* Ni (Fm-3m), Mn substituting for Ni, 1 in 27: PET-OMat-S (machine-learned potential) substitution energy E_sub -0.44 eV
* La₃SbSi₃ (P-6m2), tin replacing antimony, 1/4 substitution: r²SCAN (remark: doubtful: it includes the strain energy of another functional's geometry) substitution energy E_sub 0.24 eV
* Zr₂AlN (zirconium aluminum nitride) (P6₃/mmc), tin replacing aluminum, 1/8 substitution: LAK (remark: doubtful: it includes the strain energy of another functional's geometry) substitution energy E_sub 0.05 eV
* BiSbSeTe₂ (R3m), zinc replacing antimony, 1/7 substitution: PBE+D3(BJ) substitution energy E_sub 0.42 eV
* YAlO₃ (yttrium orthoaluminate) (Imma), zirconium replacing yttrium, 1/8 substitution: GGA-PBEsol substitution energy E_sub 2.97 eV
* MgZnSn₂O₆ (magnesium zinc tin oxide) (R3), antimony replacing tin (site 2 of 2), 1/8 substitution: PBE+D3(BJ) (remark: doubtful: it includes the strain energy of another functional's geometry) substitution energy E_sub 1.69 eV
* alpha-aluminium fluoride (R-3c), gallium replacing aluminum, 1/8 substitution: GGA-PBEsol substitution energy E_sub 3.78 eV
* CGe₃Si₄ (Pm), boron replacing carbon (site 2 of 2), 1/4 substitution: LDA substitution energy E_sub -0.99 eV
* MgCdSn2O6 (R3), Sb substituting for Sn (site 1 of 2), 1 in 8: GGA-PBEsol (remark: doubtful) substitution energy E_sub 1.28 eV
* ordered AlAs₀.₇₅Sb₀.₂₅ (R3m), carbon replacing arsenic (site 2 of 3), 1/12 substitution: GGA-PBE (remark: doubtful) substitution energy E_sub 1.95 eV
* rock salt strontium telluride, zinc replacing strontium, 1/16 substitution: AM05 (remark: doubtful: it includes the strain energy of another functional's geometry) substitution energy E_sub 3.76 eV
* RuNiSi₄ (ruthenium nickel silicide) (P4/mmm), manganese replacing ruthenium, 1/4 substitution: PET-OMat-S (machine-learned potential) substitution energy E_sub 0.67 eV
* NbFeSb (niobium iron antimonide) (F-43m), titanium replacing niobium, 1/8 substitution: GGA-PBE substitution energy E_sub -0.10 eV
* TiHfCN (R3m), Zr substituting for Hf, 1 in 7: PET-MAD-S 1.6 (machine-learned potential) substitution energy E_sub 0.17 eV
* tetragonal AlPt₃ (P4/mbm), palladium replacing platinum (site 1 of 3), 1/24 substitution: GGA-PBEsol substitution energy E_sub 0.07 eV
* TaP (P-6m2), Hf substituting for Ta, under -1.2% of biaxial strain in the (0001) plane, 1 in 18: WC (remark: doubtful: it includes the strain energy of another functional's geometry) substitution energy E_sub -0.17 eV
* Mg3Zn2CdO6 (P31m), Li substituting for Zn, 1 in 6: PET-OMat-S (machine-learned potential) substitution energy E_sub 0.39 eV
* Ga₃Al₄P₇ (gallium aluminum phosphide) (R3m), cadmium replacing gallium (site 3 of 3), 1/9 substitution: r²SCAN+rVV10 (remark: doubtful: it includes the strain energy of another functional's geometry) substitution energy E_sub 1.74 eV
* C₆Si₅Sn (Cm), aluminum replacing silicon (site 3 of 5), 1/10 substitution: MACE-MPA-0+D3(BJ) (machine-learned potential) substitution energy E_sub 0.50 eV
* α-tungsten(VI) oxide (P4/nmm), phosphorus replacing oxygen (next to 1 W), -0.8% biaxial strain in the (001) plane, 1/24 doping: revPBE (remark: doubtful: it relaxed to a cell whose proportions differ from the given one's by over 8%) substitution energy E_sub 5.25 eV
* orthorhombic lanthanum dititanate (Cmc2₁), yttrium replacing lanthanum (12-fold site), 1/8 substitution: PET-OMat-S (machine-learned potential) substitution energy E_sub -0.13 eV
* TiMoTe₄ (titanium molybdenum telluride) (P-6m2), scandium replacing molybdenum, 1/4 substitution: PET-OMat-S (machine-learned potential) (remark: doubtful: it includes the strain energy of another functional's geometry) substitution energy E_sub -0.90 eV
* 4H-germanium (P6₃/mmc), substitutional aluminum atom (site 2 of 2), 1/32 substitution: PET-MAD-S 1.6 (machine-learned potential) substitution energy E_sub -0.06 eV
* Si7C (P-43m), P substituting for Si (next to 1 C), 1 in 28: GGA-PBEsol substitution energy E_sub 0.14 eV